{"compound": "clean monoclinic HfO2 (-111) surface", "system": "reaction NH3 → NH2* + H* (dissociative adsorption), 1.31 nm² cell", "method": "r2SCAN+rVV10", "remark": "not checked against measurements", "energy of adsorption of the unreacted species (exothermic taken as negative) [eV]": -1.45, "energy of reaction from isolated reactants to product [eV]": -0.80, "reaction energy referenced to the separated reactants, for the most favourable site found [eV]": -1.32}
{"compound": "GaN (gallium nitride)", "system": "pair made of a nitrogen interstitial and scandium on the gallium site, charge +2, spin 1/2, about Cs symmetry, nucleus: Ga with 4 N at 1.91 to 2.01 Å, 4.54 Å from the atom with the most spin, mean of 2 alike", "method": "PBEsol on HSE06 geometries", "remark": "the isotropic part lacks core polarization", "isotropic hyperfine parameter a(⁶⁹Ga) [MHz]": 12.0, "⁶⁹Ga anisotropic hyperfine parameter b (A∥ = a + 2b) [MHz]": 1.52}
{"compound": "gas-phase oxidative addition of HF to Rh(Me-amd)(CO) to give RhH(Me-amd)F(CO)", "system": "Me-amd: N,N'-dimethylacetamidinate", "method": "ωB97M-V//ωB97X-D3(BJ)", "remark": "this method missed its lab check on activation energies", "enthalpy of activation at 298 K (singlet pathway, from separated reactants) [kJ mol⁻¹]": 9.9}
{"compound": "bare TiN(100)", "system": "ordered monolayer of the alcohol C12H26O (R-OH → RO* + ½ H2, R = dodecyl)", "method": "rev-vdW-DF2", "remark": "this kind of calculation missed its lab check", "packing density with the lowest energy per molecule among 3.2, 3.74 and 4.48 [molecules/nm²]": 3.74}
{"compound": "β-ZrF4(100) slab with one ZrF4 unit added", "system": "ligand transfer F* + TiCl4 → Cl* + TiFCl3, which hands Cl to the added Zr atom (originally bonded to 6 F; already with 1 Cl in place of as many F), 1.54 nm² cell", "method": "HSE06-D3(BJ)//r2SCAN+rVV10", "remark": "r2SCAN+rVV10 missed its lab check on barriers; a higher saddle may lie on the way; a lower path may exist; the saddle may be that of another motion", "reaction barrier with respect to the adsorbed reactant [eV]": 0.17, "ETS relative to the separated reactants [eV]": -0.83, "barrier for the reverse step, starting from the adsorbed products [eV]": 0.11, "highest overall barrier between any state and a later state, with the desorption step counted [eV]": 1.06}
{"compound": "non-crystalline TiSi2O6", "system": "one NO molecule, at one cell's lowest site, centred 2.93 Å from the nearest atom of the undisturbed glass, closest contact N to Ti 2.46 Å", "method": "rev-vdW-DF2 on r2SCAN+rVV10 geometries", "remark": "not checked against measurements; a learned potential made the glass; the search can miss sites where the gas takes an electron or reacts", "dissolution energy (referenced to the free gas, negative if favorable) [eV]": -0.50}
{"compound": "polar Pca2₁ Hf0.5Zr0.5O2 containing Gd on 12.5% of cation sites together with compensating O-site vacancies on 3.12% of O sites", "system": "clamped to the polar phase's (001) plane at 0% biaxial strain, in its own lowest orientation, one quasi-random Hf14Zr14Gd4O62 cell", "method": "r2SCAN+rVV10", "unit-cell volume per cation site [Å³]": 34.42, "mean biaxial stress (tension positive) [GPa]": 0.0}
{"compound": "bare (110) face of W", "system": "one impact of a neutral 5 eV H atom, incident along the normal, on a line that passes 0.87 Å from W at the top and 0.84 Å from W 2.1 Å below the top, slab at 0 K, depths below the host's highest atom, negative above it", "method": "r2SCAN molecular dynamics", "remark": "one trajectory, not a mean; leaves out the loss to the electrons, which may be larger", "projectile depth position (t = 0.3 fs) [Å]": -2.71, "projectile depth position (t = 2.1 fs) [Å]": -2.08, "projectile depth position (t = 3.8 fs) [Å]": -1.44, "projectile depth position (t = 5.7 fs) [Å]": -0.83, "projectile depth position (t = 6 fs) [Å]": -0.76, "projectile depth position (t = 7.8 fs) [Å]": -0.53}